Relaxed structures from a DFT study of Ga on Si's site near the interface of SiO2 on the polar faces of Al0.25Ga0.75N

They can include metastable forms and reference structures, such as a clean host or a free molecule. Learned potentials proposed many of the starting structures, and made any amorphous part.

A periodic cell (Al20Ga60H6N75O73Si32, charge -1), relaxed in HSE06:
266
Lattice="11.4786 0 0 -0.4415 11.4701 0 0.8757 -0.6175 24.9292" pbc="T T T"
N 2.287 8.831 0.445
N 8.478 7.174 0.492
N 4.605 11.052 0.593
N 9.385 4.15 0.682
N 6.224 4.883 0.744
N 3.28 5.707 0.716
N 0.145 6.437 0.7
N 5.407 7.92 0.688
N 1.017 3.383 0.85
N 10.738 9.552 0.842
N 7.763 10.311 0.848
N 1.861 0.404 0.871
N 10.353 1.129 0.932
N 7.205 1.894 0.87
N 4.114 2.685 0.957
Ga 10.277 7.702 1.235
Ga 4.077 9.287 1.219
Ga 3.725 0.837 1.317
Ga 11.137 4.69 1.337
Ga 8.012 5.4 1.252
Ga 1.905 7.023 1.265
Ga 7.201 8.501 1.311
Al 1.035 10.053 1.279
Ga 6.774 0.075 1.355
Ga 8.991 2.386 1.407
Ga 2.769 3.965 1.427
Al 5.002 6.162 1.377
Al 9.469 10.845 1.431
Al 0.574 1.645 1.461
Ga 5.89 3.161 1.501
N 8.013 5.436 3.236
N 1.951 6.997 3.246
N 10.253 7.704 3.206
N 4.086 9.211 3.214
N 1.081 9.967 3.193
N 6.752 0.075 3.298
N 3.706 0.841 3.284
N 0.606 1.632 3.319
N 8.951 2.394 3.344
N 11.148 4.678 3.278
N 4.985 6.203 3.273
N 7.137 8.469 3.252
N 9.422 10.78 3.299
N 5.888 3.193 3.408
N 2.786 3.986 3.355
Ga 1.928 0.312 3.873
Ga 10.3 1.109 3.921
Ga 4.1 2.644 3.945
Ga 1.009 3.425 3.944
Ga 9.371 4.196 3.924
Al 6.298 4.962 3.921
Al 3.24 5.735 3.91
Ga 0.143 6.467 3.876
Ga 8.492 7.207 3.893
Al 5.401 7.972 3.865
Al 2.361 8.742 3.876
Ga 10.758 9.485 3.854
Ga 7.639 10.259 3.911
Ga 4.552 11.004 3.916
Ga 7.188 1.86 3.968
N 1.911 0.319 5.813
N 10.289 1.092 5.846
N 6.3 4.954 5.81
N 3.207 5.736 5.808
N 0.161 6.432 5.843
N 8.497 7.226 5.838
N 5.388 8.004 5.77
N 2.376 8.714 5.793
N 10.744 9.49 5.793
N 7.165 1.82 5.895
N 4.089 2.634 5.877
N 0.971 3.428 5.868
N 9.418 4.196 5.863
N 7.597 10.287 5.857
N 4.572 10.986 5.873
Al 1.902 6.962 6.424
Al 4.11 9.229 6.441
Ga 1.024 10.003 6.438
Ga 9.403 10.76 6.441
Al 6.743 0.064 6.476
Ga 3.675 0.824 6.466
Ga 0.582 1.605 6.459
Ga 8.957 2.377 6.456
Ga 5.872 3.168 6.491
Ga 2.754 3.939 6.462
Al 11.159 4.675 6.455
Ga 8.055 5.443 6.515
Ga 4.985 6.225 6.504
Ga 10.276 7.724 6.458
Ga 7.148 8.487 6.494
N 11.158 4.637 8.332
N 1.901 6.936 8.322
N 4.136 9.199 8.345
N 6.737 0.077 8.36
N 3.648 0.864 8.413
N 0.609 1.554 8.387
N 8.95 2.359 8.364
N 5.839 3.203 8.438
N 2.783 3.892 8.393
N 10.245 7.741 8.395
N 7.101 8.453 8.447
N 1.024 10.055 8.384
N 9.404 10.739 8.363
N 8.007 5.414 8.457
N 5.031 6.213 8.488
Al 4.094 2.656 8.944
Ga 0.085 6.434 8.941
Ga 2.338 8.74 8.927
Al 1.912 0.331 8.98
Ga 10.272 1.065 8.983
Ga 7.185 1.877 9.024
Ga 1.001 3.353 9.045
Ga 9.388 4.136 9.023
Ga 3.245 5.66 9.041
Ga 7.634 10.253 9.011
Ga 4.541 11.003 8.993
Al 6.299 4.925 9.144
Ga 8.481 7.209 9.1
Al 5.385 7.979 9.138
Ga 10.732 9.514 9.08
N 4.069 2.686 10.791
N 1.954 0.337 10.88
N 10.262 1.072 10.868
N 9.405 4.079 10.924
N 11.598 6.448 10.856
N 2.292 8.675 10.861
N 7.657 10.252 10.912
N 7.23 1.874 10.953
N 0.967 3.256 10.986
N 3.168 5.694 11.023
N 8.496 7.207 11.03
N 4.496 10.982 10.968
N 6.297 4.907 11.098
N 5.286 8.045 11.099
N 10.767 9.544 11.051
Al 1.833 6.929 11.181
Ga 3.721 0.923 11.327
Ga 6.762 0.08 11.512
Al 0.516 1.455 11.543
Ga 11.168 4.624 11.532
Al 9.007 2.327 11.573
Ga 5.821 3.053 11.601
Ga 1.081 10.064 11.571
Ga 9.391 10.807 11.647
Ga 2.716 3.849 11.666
Ga 8.153 5.377 11.691
Ga 10.29 7.713 11.721
Ga 7.16 8.5 11.653
Al 3.896 9.306 11.65
Ga 4.952 6.196 11.793
O 11.86 0.623 13.054
O 5.213 2.112 13.101
O 2.734 9.675 13.118
O 9.271 2.172 13.238
H 2.789 3.762 13.19
H 10.497 7.821 13.241
O 6.78 -0.231 13.264
O 11.416 5.124 13.253
O 8.745 5.287 13.397
O 7.312 8.757 13.45
O 5.012 6.096 13.623
O 8.956 10.816 13.592
Si 7.404 10.274 13.976
Ga 10.364 1.003 14.059
Si 10.131 5.207 14.212
Si 5.313 2.364 14.694
Si 3.035 9.329 14.718
O 3.424 7.779 14.775
O 6.451 3.525 14.878
Si 4.242 6.402 15.002
O 4.3 10.247 15.013
O 3.825 2.768 15.202
O 10.235 3.97 15.239
O 10.173 6.524 15.208
O 3.088 5.288 15.266
O 6.914 10.423 15.529
O 5.767 1.113 15.607
O 10.867 1.447 15.723
O 1.248 3.359 15.758
O 1.848 9.546 15.802
Si 2.787 3.813 15.859
Si 5.428 11 15.875
O 7.844 5.607 15.976
Si 11.176 2.977 16.087
Si 7.218 4.101 16.172
Si 9.042 6.679 16.33
O 5.165 6.561 16.368
O 8.703 8.273 16.543
O 10.925 9.716 16.698
O 8.235 3.028 16.814
Si 0.977 9.432 17.168
O 6.054 4.288 17.293
O 3.11 3.864 17.424
Si 9.48 9.425 17.385
O 5.024 10.659 17.399
O 10.723 3.2 17.656
Si 5.683 5.796 17.73
O 8.585 10.751 17.68
O 9.552 6.222 17.802
O 1.082 7.98 17.936
Si 9.181 3.018 18.136
O 1.485 10.567 18.234
O 6.999 6.343 18.555
Si 3.211 4.678 18.784
O 4.47 5.704 18.79
Si 5.45 -0.377 18.945
O 9.012 1.622 18.922
O 9.89 8.942 18.884
Si 8.528 0.095 19.013
O 1.9 5.603 18.995
Si 8.504 5.818 18.967
O 4.532 0.952 19.137
O 8.649 4.208 19.126
O 6.956 0.05 19.278
Si 1.425 7.118 19.287
Si 1.732 -0.325 19.746
O 4.512 9.795 19.814
O 2.13 1.23 19.939
O 3.435 3.492 19.85
O 2.647 7.89 20.008
Si 3.61 1.906 20.082
Si 10.004 9.873 20.208
O 11.245 10.895 20.181
O 8.968 6.537 20.334
O 11.64 6.921 20.309
O 8.718 10.824 20.314
Si 3.317 9.173 20.72
O 2.204 10.341 20.81
Si 10.25 7.164 21.089
O 10.121 8.757 21.353
O 4.33 1.908 21.526
O 5.781 -0.245 22.112
O 3.652 8.698 22.249
Si 5.232 1.165 22.61
O 10.14 6.492 22.598
O 5.356 4.209 23.223
O 1.581 7.303 23.235
O 6.149 8.634 23.174
O 11.474 4.274 23.289
O 2.755 4.701 23.343
O 6.421 1.945 23.392
O 10.197 1.919 23.379
O 8.775 4.103 23.381
O 7.404 6.259 23.398
O 1.536 0.87 23.512
O 4.674 6.614 23.543
Si 2.706 8.383 23.548
Ga 6.008 10.37 23.539
O 8.192 -0.564 23.586
O 8.724 8.334 23.564
O 4.113 0.651 23.746
Ga 7.013 3.72 23.727
Ga 1.19 5.569 23.676
Si 8.959 6.752 23.681
O 1.994 9.857 23.681
O 10.323 10.349 23.65
Si 10.201 3.461 23.796
Si 4.202 5.079 23.845
Si 6.149 7.23 23.843
Ga 11.269 0.593 23.885
Si 2.705 -0.063 24.043
Si 8.85 9.854 24.013
H 8.039 1.245 24.776
H 1.92 2.744 24.756
H 11.56 9.033 24.752
H 5.085 2.104 24.875

A periodic cell (Al20Ga60H6N75O73Si32, charge -1), relaxed in HSE06:
266
Lattice="11.4786 0 0 -0.4415 11.4701 0 0.8757 -0.6175 24.9292" pbc="T T T"
N 2.271 8.834 0.434
N 8.461 7.179 0.492
N 4.586 11.052 0.578
N 9.366 4.155 0.667
N 6.208 4.888 0.732
N 3.265 5.712 0.699
N 0.128 6.44 0.681
N 5.393 7.922 0.674
N 0.999 3.388 0.834
N 10.72 9.554 0.825
N 7.742 10.311 0.829
N 1.84 0.405 0.86
N 10.334 1.133 0.917
N 7.184 1.898 0.855
N 4.095 2.691 0.946
Ga 7.994 5.403 1.244
Ga 1.887 7.024 1.25
Ga 10.261 7.704 1.222
Ga 4.061 9.288 1.208
Ga 6.754 0.079 1.338
Ga 3.707 0.842 1.301
Ga 11.119 4.694 1.32
Ga 7.18 8.504 1.303
Al 1.015 10.055 1.265
Al 0.555 1.651 1.445
Ga 8.97 2.391 1.389
Ga 2.751 3.971 1.413
Al 4.984 6.165 1.367
Al 9.449 10.848 1.409
Ga 5.871 3.165 1.49
N 7.987 5.439 3.224
N 1.929 7.002 3.229
N 10.23 7.705 3.189
N 7.109 8.472 3.24
N 4.062 9.216 3.2
N 1.059 9.971 3.174
N 6.724 0.082 3.279
N 3.685 0.849 3.268
N 0.583 1.64 3.301
N 8.924 2.402 3.324
N 2.766 3.995 3.341
N 11.125 4.686 3.259
N 4.96 6.208 3.263
N 9.395 10.783 3.277
N 5.864 3.2 3.396
Ga 10.734 9.488 3.828
Ga 1.907 0.318 3.851
Ga 10.273 1.115 3.891
Ga 4.077 2.652 3.936
Ga 0.988 3.437 3.923
Ga 9.349 4.203 3.908
Al 6.272 4.966 3.914
Al 3.215 5.742 3.903
Ga 0.123 6.472 3.862
Ga 8.466 7.211 3.875
Al 5.373 7.976 3.857
Al 2.337 8.746 3.861
Ga 7.607 10.264 3.888
Ga 4.526 11.009 3.905
Ga 7.161 1.866 3.951
N 1.887 0.327 5.786
N 10.254 1.098 5.814
N 0.95 3.444 5.842
N 9.394 4.205 5.846
N 6.269 4.957 5.804
N 3.175 5.747 5.803
N 0.14 6.439 5.827
N 8.463 7.228 5.815
N 5.349 8.008 5.762
N 2.346 8.723 5.774
N 10.714 9.488 5.761
N 7.55 10.291 5.83
N 7.134 1.827 5.877
N 4.064 2.647 5.87
N 4.54 10.992 5.864
Ga 0.554 1.62 6.406
Ga 8.925 2.386 6.429
Al 11.136 4.684 6.439
Al 1.876 6.979 6.425
Ga 10.244 7.72 6.428
Al 4.071 9.235 6.438
Ga 0.994 10.01 6.41
Ga 9.363 10.756 6.383
Al 6.708 0.077 6.462
Ga 3.646 0.836 6.453
Ga 5.849 3.171 6.493
Ga 2.727 3.95 6.46
Ga 8.025 5.447 6.501
Ga 4.952 6.228 6.501
Ga 7.113 8.488 6.47
N 0.569 1.58 8.318
N 8.925 2.37 8.337
N 11.139 4.648 8.315
N 1.872 6.971 8.328
N 4.084 9.208 8.346
N 0.972 10.075 8.348
N 9.342 10.72 8.291
N 6.697 0.101 8.352
N 3.614 0.882 8.399
N 5.827 3.203 8.448
N 2.758 3.908 8.395
N 7.977 5.414 8.443
N 10.202 7.725 8.357
N 7.057 8.447 8.421
N 4.994 6.213 8.485
Al 1.852 0.362 8.93
Ga 10.25 1.043 8.873
Al 4.074 2.673 8.943
Ga 0.06 6.445 8.93
Ga 7.186 1.887 9.045
Ga 0.971 3.351 9.035
Ga 9.371 4.147 8.996
Ga 2.276 8.786 8.97
Ga 10.676 9.504 9.004
Ga 7.578 10.251 8.963
Ga 4.501 11.011 8.982
Al 6.27 4.934 9.143
Ga 3.201 5.684 9.054
Ga 8.443 7.207 9.081
Al 5.34 7.984 9.124
N 10.222 0.976 10.73
N 1.86 0.431 10.793
N 4.072 2.694 10.8
N 11.565 6.467 10.841
N 9.405 4.089 10.901
N 2.177 8.78 10.92
N 10.648 9.512 10.944
N 7.551 10.239 10.866
N 7.296 1.888 11.009
N 0.938 3.264 10.972
N 3.117 5.734 11.042
N 8.449 7.194 11.019
N 4.443 10.998 10.961
N 6.274 4.918 11.1
N 5.24 8.045 11.074
Ga 3.625 0.921 11.217
Al 1.783 6.998 11.214
Ga 6.699 0.094 11.499
Al 9.155 2.32 11.504
Ga 11.171 4.642 11.525
Ga 9.29 10.757 11.498
Al 0.344 1.498 11.62
Ga 5.83 3.063 11.606
Ga 7.104 8.488 11.625
Ga 0.847 10.234 11.567
Ga 2.686 3.857 11.656
Ga 8.136 5.369 11.685
Ga 10.248 7.718 11.682
Al 3.854 9.301 11.679
Ga 4.916 6.213 11.795
O 0.517 0.123 12.88
O 10.331 2.189 12.868
O 5.324 2.179 13.143
H 2.774 3.739 13.182
O 11.442 5.179 13.236
H 10.442 7.853 13.205
O 3.012 9.42 13.245
O 6.757 -0.204 13.258
O 8.763 5.178 13.389
O 7.339 8.793 13.413
O 8.915 10.912 13.506
O 5.029 6.201 13.63
Si 7.389 10.303 13.947
Ga 10.644 0.745 14.012
Si 10.162 5.17 14.198
Si 5.407 2.387 14.729
O 6.538 3.551 14.942
Si 3.18 9.285 14.853
Si 4.374 6.38 15.088
O 3.91 2.751 15.233
O 10.283 3.889 15.182
O 10.205 6.473 15.209
O 3.655 7.808 15.209
O 4.283 10.387 15.176
O 3.186 5.278 15.265
O 6.966 10.434 15.514
O 11.034 1.365 15.626
O 5.91 1.164 15.659
O 1.331 3.344 15.682
Si 2.864 3.809 15.849
O 1.859 9.511 15.792
Si 5.514 11.052 15.945
Si 11.273 2.918 16.001
O 7.958 5.517 16.072
Si 7.323 4.021 16.262
O 5.369 6.365 16.403
Si 9.125 6.629 16.378
O 8.749 8.215 16.581
O 10.941 9.701 16.724
O 8.357 2.917 16.824
Si 1.01 9.415 17.166
O 3.144 3.861 17.422
O 6.208 4.15 17.439
Si 9.508 9.378 17.428
O 5.22 10.698 17.486
O 10.85 3.092 17.582
O 8.585 10.685 17.739
Si 5.818 5.674 17.812
O 9.683 6.202 17.84
O 1.109 7.978 17.964
Si 9.328 2.931 18.13
O 1.526 10.565 18.214
O 7.126 6.244 18.632
Si 3.269 4.666 18.786
O 4.564 5.645 18.824
O 9.178 1.553 18.947
O 9.937 8.893 18.918
Si 5.551 -0.352 19.027
O 1.978 5.614 18.984
Si 8.649 5.747 19.002
Si 8.598 0.061 19.081
O 8.835 4.138 19.115
O 4.587 0.949 19.178
Si 1.497 7.119 19.303
O 7.037 0.12 19.408
Si 1.778 -0.336 19.727
O 2.156 1.224 19.914
O 3.454 3.479 19.852
O 4.6 9.798 19.852
O 2.73 7.897 19.997
Si 3.632 1.899 20.093
Si 10.073 9.828 20.238
O 11.299 10.864 20.174
O 9.092 6.458 20.376
O 11.742 6.891 20.358
O 8.78 10.765 20.37
Si 3.38 9.18 20.728
O 2.265 10.347 20.788
Si 10.349 7.127 21.134
O 10.218 8.72 21.382
O 4.314 1.917 21.552
O 5.768 -0.239 22.112
O 3.668 8.71 22.267
Si 5.223 1.168 22.624
O 10.194 6.485 22.654
O 5.349 4.21 23.208
O 1.582 7.301 23.216
O 6.162 8.631 23.156
O 11.481 4.248 23.279
O 2.747 4.706 23.324
O 6.412 1.948 23.401
O 10.174 1.916 23.367
O 8.767 4.106 23.361
O 7.41 6.262 23.389
O 1.523 0.872 23.496
O 4.675 6.614 23.527
O 8.732 8.335 23.537
Si 2.696 8.387 23.543
Ga 5.994 10.362 23.532
O 8.176 -0.564 23.57
O 10.308 10.356 23.638
Ga 7.006 3.727 23.719
Ga 1.178 5.567 23.66
Si 8.964 6.756 23.684
O 1.973 9.857 23.666
O 4.102 0.643 23.751
Si 10.19 3.459 23.782
Si 4.194 5.081 23.828
Si 6.149 7.229 23.829
Ga 11.255 0.598 23.871
Si 2.687 -0.064 24.034
Si 8.835 9.855 23.995
H 1.903 2.752 24.74
H 11.544 9.033 24.736
H 8.015 1.252 24.762
H 5.073 2.115 24.866

A periodic cell (Al20Ga60H6N75O73Si32, net moment 1 μB), relaxed in HSE06:
266
Lattice="11.4786 0 0 -0.4415 11.4701 0 0.8757 -0.6175 24.9292" pbc="T T T"
N 8.488 7.173 0.5
N 2.298 8.832 0.456
N 4.618 11.056 0.602
N 9.397 4.151 0.696
N 3.29 5.709 0.728
N 0.156 6.438 0.715
N 5.417 7.924 0.699
N 6.235 4.884 0.756
N 1.875 0.406 0.88
N 10.365 1.129 0.944
N 7.218 1.896 0.883
N 1.027 3.385 0.863
N 10.75 9.555 0.855
N 7.776 10.314 0.861
N 4.127 2.686 0.966
Ga 10.288 7.704 1.242
Ga 4.088 9.291 1.224
Ga 3.738 0.838 1.324
Ga 11.148 4.692 1.349
Ga 8.023 5.401 1.259
Ga 1.916 7.025 1.273
Ga 7.213 8.504 1.317
Al 1.047 10.055 1.287
Ga 6.786 0.077 1.364
Ga 9.005 2.387 1.418
Ga 2.781 3.965 1.433
Al 5.014 6.164 1.384
Al 9.481 10.848 1.443
Al 0.586 1.646 1.469
Ga 5.902 3.162 1.51
N 8.028 5.439 3.249
N 10.266 7.709 3.219
N 4.099 9.216 3.225
N 1.094 9.972 3.206
N 6.767 0.079 3.313
N 3.718 0.844 3.295
N 0.618 1.634 3.331
N 11.161 4.681 3.294
N 4.999 6.207 3.284
N 1.964 7.002 3.259
N 7.152 8.473 3.264
N 9.436 10.785 3.315
N 8.966 2.396 3.36
N 5.903 3.195 3.421
N 2.799 3.988 3.367
Ga 1.941 0.316 3.88
Ga 10.314 1.112 3.933
Ga 4.114 2.646 3.948
Ga 9.383 4.199 3.933
Al 6.313 4.966 3.925
Al 3.253 5.739 3.912
Ga 0.156 6.472 3.88
Ga 8.505 7.21 3.899
Al 5.415 7.977 3.868
Al 2.375 8.747 3.883
Ga 10.772 9.49 3.863
Ga 7.654 10.263 3.92
Ga 4.566 11.008 3.92
Ga 7.203 1.863 3.976
Ga 1.022 3.427 3.951
N 1.925 0.326 5.826
N 6.317 4.959 5.82
N 3.222 5.742 5.814
N 5.405 8.011 5.778
N 2.392 8.723 5.807
N 10.759 9.498 5.81
N 10.305 1.097 5.867
N 7.183 1.826 5.912
N 4.105 2.638 5.886
N 0.984 3.43 5.882
N 9.431 4.198 5.881
N 0.174 6.438 5.855
N 8.513 7.23 5.851
N 7.615 10.293 5.877
N 4.588 10.993 5.884
Al 1.917 6.968 6.421
Al 4.129 9.237 6.441
Ga 1.041 10.012 6.445
Al 6.757 0.07 6.481
Ga 3.689 0.828 6.468
Ga 0.598 1.608 6.471
Ga 8.974 2.38 6.467
Ga 5.886 3.174 6.487
Ga 2.771 3.945 6.454
Al 11.173 4.682 6.457
Ga 8.07 5.448 6.519
Ga 5.001 6.232 6.499
Ga 10.291 7.731 6.461
Ga 7.164 8.492 6.495
Ga 9.421 10.768 6.455
N 11.172 4.649 8.342
N 1.918 6.942 8.325
N 6.75 0.085 8.375
N 3.662 0.868 8.421
N 0.624 1.558 8.415
N 8.969 2.362 8.393
N 5.854 3.209 8.443
N 2.8 3.9 8.389
N 10.261 7.754 8.407
N 4.16 9.209 8.352
N 1.045 10.066 8.403
N 9.427 10.753 8.394
N 8.026 5.421 8.473
N 5.05 6.222 8.49
N 7.12 8.459 8.457
Al 4.106 2.659 8.936
Ga 0.105 6.449 8.933
Ga 2.363 8.745 8.911
Al 1.937 0.34 9.005
Ga 10.295 1.076 9.005
Ga 7.19 1.886 9.013
Ga 1.025 3.368 9.031
Ga 9.407 4.147 9.018
Ga 3.266 5.665 9.029
Ga 7.648 10.258 9.004
Ga 4.549 11.015 8.999
Al 6.309 4.932 9.139
Ga 8.5 7.219 9.103
Al 5.404 7.986 9.136
Ga 10.76 9.52 9.086
N 4.078 2.698 10.779
N 2.331 8.674 10.846
N 1.977 0.349 10.921
N 10.276 1.095 10.932
N 9.429 4.084 10.942
N 0.141 6.471 10.857
N 7.673 10.26 10.914
N 7.238 1.887 10.965
N 0.988 3.282 10.973
N 3.19 5.702 11.013
N 8.516 7.215 11.044
N 4.511 10.995 10.986
N 6.306 4.91 11.1
N 5.31 8.054 11.111
N 10.803 9.557 11.08
Al 1.863 6.936 11.162
Ga 3.754 0.952 11.397
Ga 6.767 0.078 11.499
Al 8.994 2.353 11.498
Ga 11.208 4.655 11.506
Al 0.564 1.501 11.554
Ga 5.808 3.063 11.596
Al 3.918 9.311 11.641
Ga 1.146 10.046 11.569
Ga 9.401 10.794 11.615
Ga 2.739 3.868 11.654
Ga 8.147 5.391 11.676
Ga 10.314 7.718 11.736
Ga 7.177 8.508 11.656
Ga 4.96 6.202 11.795
O 0.448 0.848 13.141
O 5.13 2.061 13.069
O 2.688 9.717 13.096
H 2.8 3.781 13.178
O 11.399 5.128 13.24
O 6.867 -0.119 13.267
O 9.129 2.071 13.314
H 10.484 7.805 13.264
O 8.711 5.199 13.385
O 7.356 8.825 13.446
O 5.011 6.082 13.624
O 8.994 10.886 13.607
Si 7.418 10.33 13.993
Ga 10.475 0.908 14.176
Si 10.107 5.144 14.183
Si 5.233 2.329 14.671
O 3.349 7.75 14.672
Si 3.012 9.315 14.687
O 6.388 3.481 14.831
O 4.341 10.161 14.942
O 10.175 3.764 15.042
Si 4.198 6.4 14.977
O 3.753 2.751 15.18
O 3.054 5.278 15.249
O 10.168 6.385 15.249
O 6.904 10.458 15.533
O 5.673 1.076 15.583
O 1.185 3.377 15.739
O 10.842 1.395 15.837
O 1.869 9.552 15.805
Si 2.736 3.811 15.85
O 7.783 5.599 15.928
Si 5.386 10.97 15.863
Si 11.135 2.961 16.083
Si 7.134 4.102 16.125
Si 9.001 6.634 16.323
O 5.098 6.601 16.351
O 8.722 8.242 16.492
O 10.935 9.689 16.661
O 8.161 3.041 16.771
O 5.962 4.306 17.225
Si 0.982 9.415 17.167
O 3.041 3.851 17.414
Si 9.491 9.395 17.353
O 4.942 10.619 17.369
O 10.629 3.298 17.601
O 8.596 10.724 17.622
Si 5.613 5.81 17.704
O 9.478 6.183 17.799
O 1.079 7.96 17.922
Si 9.098 3.031 18.102
O 1.469 10.554 18.233
O 6.936 6.336 18.53
O 8.987 1.607 18.837
Si 3.162 4.659 18.781
O 4.408 5.699 18.765
Si 5.418 -0.407 18.921
Si 8.514 0.074 18.944
O 9.888 8.924 18.854
O 1.851 5.579 19.007
Si 8.428 5.802 18.971
O 4.517 0.931 19.127
O 8.546 4.186 19.115
O 6.94 0.015 19.184
Si 1.397 7.104 19.29
Si 1.718 -0.345 19.751
O 3.418 3.469 19.833
O 4.496 9.773 19.804
O 2.118 1.21 19.942
O 2.622 7.87 20.008
Si 3.601 1.886 20.082
Si 9.979 9.861 20.182
O 11.23 10.87 20.176
O 8.918 6.518 20.325
O 11.594 6.929 20.29
O 8.699 10.822 20.254
Si 3.303 9.15 20.719
O 2.192 10.32 20.808
Si 10.204 7.155 21.077
O 10.052 8.748 21.331
O 4.335 1.9 21.517
O 5.795 -0.243 22.109
O 3.65 8.681 22.244
Si 5.24 1.166 22.609
O 10.117 6.486 22.584
O 5.364 4.214 23.231
O 1.581 7.304 23.25
O 6.147 8.638 23.184
O 11.476 4.285 23.3
O 6.425 1.949 23.392
O 10.208 1.92 23.392
O 8.783 4.106 23.398
O 2.762 4.699 23.356
O 7.402 6.259 23.409
O 1.546 0.869 23.524
Ga 6.02 10.376 23.541
O 8.205 -0.563 23.594
O 4.675 6.619 23.558
O 8.727 8.331 23.583
Si 2.714 8.378 23.555
O 4.125 0.65 23.747
Ga 7.02 3.721 23.735
Ga 1.2 5.569 23.689
Si 8.958 6.747 23.689
O 2.012 9.857 23.69
O 10.335 10.345 23.656
Si 10.21 3.463 23.808
Ga 11.279 0.591 23.894
Si 4.209 5.08 23.856
Si 6.152 7.234 23.853
Si 8.862 9.853 24.023
Si 2.717 -0.062 24.051
H 8.057 1.247 24.789
H 1.93 2.746 24.769
H 11.571 9.037 24.765
H 5.102 2.103 24.883
